DFT results

1. KNi2Se2 (I4/mmm), (100) face, 3.9 Å thick layer: DFT (r2SCAN) mean distance to the nearest neighbour 2.454 Å, distance between the film's outermost nuclei 3.004 Å, shortest distance between two atoms 2.236 Å